Q: What does WC give for L21 AuAgZn2 (110) (4.4 Å thick)?
A: The DOS near E_F (about ±0.2 eV) is 0.530 states/eV per atom.

Q: What does PET-OMat-S (machine-learned potential) give for Co2PtNiAl4 [P4/mmm, no. 123]?
A: The atomic volume is 12.5 Å³ per atom.

Q: What does SevenNet-0 (machine-learned potential) give for the (101) surface of CuO [P42/mmc] (12.6 Å film)?
A: The surface formation energy is 0.60 J m⁻².

Task: estimate the PET-OMAD-S (machine-learned potential) result for the (001) surface of Ga [Cmce] (13.4 Å film).
Answer: surface formation energy 0.67 J m⁻²
Experimentally, Ga (Cmce) has a mean surface energy of 0.767 J/m² (283 to 293 K).

Task: estimate the PBE result for R-MnO2 (001) (9.2 Å thick) (remark: not the ground state).
Answer: net magnetic moment μ 1.00 μ_B/atom

Task: estimate the revTPSS result for the (100) surface of NaBiS2 [Fdd2] (8.1 Å film) (remark: doubtful: it includes the strain energy of another functional's geometry).
Answer: surface formation energy 0.33 J m⁻²

Task: estimate the rVV10 result for bromine at the tellurium position (Br_Te) (next to 3 Sb) in InSbSTe2 [R3m, no. 160] (1 out of 14) (remark: doubtful).
Answer: substitution energy -0.99 eV

Q: What does PBE give for a neutral H interstitial in WN [P-3m1] (36-atom cell)?
A: The DOS near E_F (about ±0.4 eV) is 0.408 states/eV per atom.